Q: What does LDA give for In2Ga6P6SbAs [P1] (remark: doubtful: it includes the strain energy of another functional's geometry)?
A: The energy of mixing from InGa3P3As and InGa3P3Sb in the P1 structure is 2.343 meV/atom.